{"formula": "MoNiAs2", "sg": "P63/mmc", "xc": "r2SCAN", "principal component of the electric field gradient at the molybdenum site [×10²¹ V/m²]": -1.61, "asymmetry parameter η of the Mo EFG tensor": 0.00, "magnitude of the Mo quadrupole coupling constant [MHz]": 0.856, "frequency of the uppermost Mo NQR line [MHz]": 0.257, "principal component of the electric field gradient at the nickel site [×10²¹ V/m²]": -1.40, "asymmetry parameter η of the Ni EFG tensor": 0.00}
{"formula": "tetragonal ordered Ba1.5Sr0.5AmIrO6", "sg": "P-4", "xc": "r2SCAN", "magnetisation μ0M [T]": 0.32, "degree of spin polarisation at the Fermi energy [%]": 100}
{"formula": "Cs2NaAsO4", "sg": "P21/m", "xc": "r2SCAN", "electron occupation of the 2p subshell per oxygen atom": 5.1, "O 2p-band center vs. VBM (occupied states) [eV]": -1.41}
{"formula": "monoclinic ordered CaHf0.5Ti0.5N2", "sg": "P2/m", "xc": "r2SCAN", "theoretical minimum direct band gap [eV]": 0.47, "theoretical Eg (with SOC) [eV]": 0.45}
{"formula": "orthorhombic Bi(SeO3)Cl", "sg": "Pnma", "xc": "r2SCAN shifted to the HSE06 gap+SOC", "long-wavelength index of refraction": 2.09, "high-frequency relative permittivity": 4.38, "refractive index at 589 nm": 2.17, "optical anisotropy Δn in the long-wavelength limit": 0.116, "double refraction for 589 nm light": 0.138, "Abbe's number": 19}
{"formula": "tetragonal Mg3FePt12 intermetallic", "sg": "P4/mmm", "xc": "r2SCAN", "bulk modulus B0 [GPa]": 215}
{"formula": "monoclinic PdSO3", "sg": "C2/m", "xc": "r2SCAN+rVV10", "principal component of the electric field gradient at the sulfur site [×10²¹ V/m²]": -20.8, "asymmetry parameter η of the S EFG tensor": 0.22, "magnitude of the S quadrupole coupling constant [MHz]": 34.9, "frequency of the uppermost S NQR line [MHz]": 17.6}
{"formula": "orthorhombic francium bismuth chloride (FrBi2Cl7)", "sg": "Cmmm", "xc": "r2SCAN+rVV10", "m*_DOS (electrons) [m_0]": 0.57, "electron effective density of states (Nc) at 300 K [cm^-3]": 1.1e+19, "energy separation to the next conduction band [eV]": 0.54, "mh [m_0]": 0.53, "hole DOS mass mdh [m_0]": 0.79, "300 K effective density of valence-band states NV [cm^-3]": 1.8e+19}
{"formula": "K3USn2S6", "sg": "C2/m", "xc": "r2SCAN+rVV10 shifted to the HSE06 gap", "long-wavelength index of refraction": 2.57, "high-frequency relative permittivity": 6.61, "refractive index at 589 nm": 2.97, "optical anisotropy Δn in the long-wavelength limit": 0.398, "double refraction for 589 nm light": 0.760, "energy at which direct absorption first reaches 1 per micrometre [eV]": 1.91}
{"formula": "monoclinic yttrium iron fluoride (YFeF5)", "sg": "C2/c", "xc": "r2SCAN+U shifted to the HSE06 gap", "RI at 589 nm (along b)": 1.48, "refractive index (589 nm, 7° from c)": 1.48, "n(589 nm) nearly ⊥ bc": 1.49}
{"formula": "Mo2CoNi6", "sg": "C2/m", "xc": "r2SCAN", "Mo–Ni nearest-neighbor distance [angstrom]": 2.49, "Co–Ni nearest-neighbor distance [angstrom]": 2.51, "Mo–Co nearest-neighbor distance [angstrom]": 2.51, "distance between nearest nickel atoms [angstrom]": 2.51}
{"formula": "tetragonal copper neptunium fluoride (CuNpF6)", "sg": "I4/m", "xc": "r2SCAN shifted to the HSE06 gap", "long-wavelength index of refraction": 1.51, "high-frequency relative permittivity": 2.27, "refractive index at 589 nm": 1.53, "optical anisotropy Δn in the long-wavelength limit": 0.008, "double refraction for 589 nm light": 0.021, "Abbe's number": 25}
{"formula": "hexagonal calcium platinum aluminum silicide (Ca3PtAl3Si2)", "sg": "P-62m", "xc": "r2SCAN", "(ρλ)_max (worst transport axis) [×10⁻¹⁶ Ω m²]": 30.5}
{"formula": "monoclinic CsS2O4", "sg": "P21/c", "xc": "r2SCAN", "B/G ratio": 2.06, "speed of longitudinal sound waves [km s⁻¹]": 2.70, "vt [km s⁻¹]": 1.47, "average elastic wave velocity vm [km s⁻¹]": 1.64, "Debye temp. [K]": 178, "theoretical minimum κL [W/(m K)]": 0.42}
{"formula": "orthorhombic C3H9Cl3MnN2O2", "sg": "Pca21", "xc": "HSE06", "highest Mn on-site moment magnitude within atom-centered spheres [μB]": 4.28}
{"formula": "RaS", "sg": "Fm-3m", "xc": "r2SCAN+rVV10", "m*_DOS (electrons) [m_0]": 1.1, "electron effective density of states (Nc) at 300 K [cm^-3]": 2.8e+19, "energy separation to the next conduction band [eV]": 3.26, "mh [m_0]": 1.0, "hole DOS mass mdh [m_0]": 6.5, "300 K effective density of valence-band states NV [cm^-3]": 4.2e+20}
{"formula": "orthorhombic La6RuAg5 intermetallic", "sg": "Cmmm", "xc": "r2SCAN", "modulus of elasticity in shear [GPa]": 12.3, "E-modulus [GPa]": 34.6, "Poisson's ratio": 0.40, "density [g/cm³]": 7.64, "modulus of hydrostatic compression [GPa]": 57.3, "universal anisotropy factor AU": 0.10}
{"formula": "tetragonal DyCoGa5 intermetallic", "sg": "P4/mmm", "xc": "r2SCAN", "Co–Ga nearest-neighbor distance [angstrom]": 2.44, "Dy–Ga nearest-neighbor distance [angstrom]": 2.95}
{"formula": "1T-TaSe2", "sg": "P-3m1", "xc": "r2SCAN+rVV10", "bulk modulus B0 [GPa]": 44, "experiment": "TaSe2 (phase not stated): bulk modulus = 44 GPa"}
{"formula": "trigonal cesium potassium molybdenum bromide (CsKMoBr6)", "sg": "P312", "xc": "r2SCAN+U+rVV10 shifted to the HSE06 gap", "long-wavelength index of refraction": 1.88, "high-frequency relative permittivity": 3.54, "refractive index at 589 nm": 2.05, "optical anisotropy Δn in the long-wavelength limit": 0.016, "double refraction for 589 nm light": 0.900, "energy at which direct absorption first reaches 1 per micrometre [eV]": 1.58}
{"formula": "monoclinic La2PdCu2 intermetallic", "sg": "C2/m", "xc": "r2SCAN", "modulus of elasticity in shear [GPa]": 17.4, "E-modulus [GPa]": 47.8, "Poisson's ratio": 0.37, "density [g/cm³]": 7.33, "modulus of hydrostatic compression [GPa]": 60.7, "universal anisotropy factor AU": 0.22}
{"formula": "tetragonal Pd2CuSn intermetallic", "sg": "P4/mmm", "xc": "r2SCAN", "average Bader charge of Pd [e]": -0.43, "average Bader charge of Cu [e]": 0.15, "average Bader charge of Sn [e]": 0.70}
{"formula": "Ca3MgSn2", "sg": "Ibam", "xc": "r2SCAN shifted to the HSE06 gap", "theoretical absorption threshold measured from the band-gap energy [eV]": 0.34, "energy at which direct absorption first reaches 10 per micrometre [eV]": 1.31, "coefficient of direct absorption for 589 nm light [per μm]": 67, "ideal solar cell efficiency for a 0.5 μm thick absorber with direct absorption only [%]": 12.0}
{"formula": "Cs2AlTe3O12", "sg": "R-3m", "xc": "r2SCAN", "total ms (with SOC) [μB per formula unit]": 1.00}
{"formula": "trigonal cesium sodium platinum bromide (CsNaPtBr6)", "sg": "P312", "xc": "r2SCAN+rVV10", "effective hole mass parallel to the ab plane [m_0]": 6.8, "mh* along c [m_0]": 9.2}
{"formula": "monoclinic yttrium sulfide (Y2S3)", "sg": "P21/m", "xc": "r2SCAN", "electron occupation of the 4d subshell per yttrium atom": 1.7, "electron occupation of the 3p subshell per sulfur atom": 4.8, "S 3p-band center vs. VBM (occupied states) [eV]": -2.17}
{"formula": "monoclinic rubidium beryllium oxide (Rb4Be3O5)", "sg": "C2/c", "xc": "r2SCAN", "hole eff. mass (b direction) [m_0]": 12, "hole effective mass at 8° from the normal to the ab plane [m_0]": 13, "hole band mass in a direction inclined at 8° to [100] [m_0]": 17}
{"formula": "orthorhombic Na3Sr2YbBi3 intermetallic", "sg": "Amm2", "xc": "r2SCAN+rVV10", "mean Bader atomic volume of sodium [Å3]": 10.4, "mean Bader atomic volume of strontium [Å3]": 23.3, "mean Bader atomic volume of ytterbium [Å3]": 22.9, "mean Bader atomic volume of bismuth [Å3]": 61.5}
{"formula": "trigonal Rh3In2Sn intermetallic", "sg": "P-3m1", "xc": "r2SCAN", "plasma energy [eV]": 5.28, "RMS Fermi velocity [×10⁵ m/s]": 5.18, "ρ·λ [×10⁻¹⁶ Ω m²]": 11.1, "smallest principal plasma frequency [eV]": 5.27, "maximum plasma frequency [eV]": 5.28, "resistivity scaling figure of merit ρλ for the best axis [×10⁻¹⁶ Ω m²]": 11.0}
{"formula": "Ca2MnGaSe5", "sg": "Cmc21", "xc": "r2SCAN", "g(EF) [per eV per atom]": 0.19}
{"formula": "CuOsBr6", "sg": "C2/m", "xc": "r2SCAN+rVV10", "magnetic moment per atom [μ_B/atom]": 0.00}
{"formula": "monoclinic bismuth chromium selenide (BiCrSe2)", "sg": "P21/m", "xc": "r2SCAN+rVV10", "electron occupation of the 4p subshell per selenium atom": 4.6, "Se 4p-band center vs. EF (occupied states) [eV]": -3.26}